Compound & Symmetry & Case & Functional & Remark & γ_surf [J m⁻²] \\
\hline
(0 0 1)-oriented tetragonal HfMn4P2 surface & P42/mnm & 9.0 Å thick film & DFT (LDA) & doubtful: it includes the strain energy of another functional's geometry & 3.21 \\
(0 1 0)-oriented monoclinic Ti4TaRu surface & C2/m & 8.9 Å thick film & DFT-r2SCAN & - & 2.18 \\
(1 1 0)-oriented orthorhombic SbPS4 surface & C2221 & 10.9 Å thick film & SevenNet-l3i5+D3(BJ) (machine-learned potential) & doubtful: the cells may differ in a second way, such as a distortion that only some of them made, so their differences needn't come from the stated change & -0.01 \\
Cd3S2Se & P63mc & (10-10) surface, 7.3 Å film & DFT-PBEsol & - & 0.34 \\
(1 0 0)-oriented tetragonal YMnFeSi2 surface & I-4m2 & 5.8 Å thick film & DFT-PBEsol & - & 2.36 \\
(0 0 1)-oriented monoclinic Ca2Pd2Au3 surface & C2/m & 6.4 Å thick film & DFT-PBEsol & - & 1.27 \\
Ti5GeSb2 & I4/mcm & (101) surface, 6.9 Å film & DFT-r2SCAN & - & 1.58 \\
La2GaAl5 & Amm2 & (010) surface, 9.9 Å film & HSEsol+SOC & doubtful: it includes the strain energy of another functional's geometry & 1.29 \\
(1 0 0)-oriented tetragonal BaMgBiF surface & P4/nmm & 9.3 Å thick film & PBEsol+D3 & doubtful: it includes the strain energy of another functional's geometry & 0.82 \\
(1 0 0)-oriented tetragonal Ni2CuAl surface & I-4m2 & 5.3 Å thick film & DFT-r2SCAN & - & 2.17 \\
(0001)-oriented hexagonal Au3Ag surface & P63/mmc & 9.6 Å thick film & WC & doubtful: it includes the strain energy of another functional's geometry & 0.97 \\
(1 1 0)-oriented orthorhombic YIrGe surface & Pnma & 7.2 Å thick film & MACE-MPA-0 (machine-learned potential) & - & 1.58 \\
(1 0 1)-oriented tetragonal Y2ScTe2 surface & P4/mbm & 12.4 Å thick film & BEEF-vdW & doubtful: it includes the strain energy of another functional's geometry & 0.83 \\
(0 1 0)-oriented monoclinic Cs2In2As2O surface & C2/m & 8.7 Å thick film & DFT-HSE06 & - & 0.43 \\
(1 1 0)-oriented tetragonal ordered Hf0.5Ti1.5Mn surface & P4/mmm & 8.5 Å thick film & DFT-PBEsol & - & 2.24 \\
(0001)-oriented hexagonal IrAl3 surface & P63/mmc & 3.9 Å thick film & DFT (LDA) & - & 1.84 \\